Simulation summary

Calculations on interstitial Li in cerussite (PbCO3) in Pnma with r2SCAN with HSE06 band edges (remark: further charges may be stable) yield a unpaired electrons (charge +1) of 0.00 and a unpaired electrons (charge 0) of 1.

With r2SCAN+rVV10, we obtain for a neutral Ti vacancy in 1T-TiSe2 in P-3m1 (Ti-rich) a unrelaxed formation energy of 6.57 eV and a change of net moment of 0.0 μB.